First-principles data

- ScCoRhIn (space group F-43m): r2SCAN density of states at the Fermi level 0.33 per eV per atom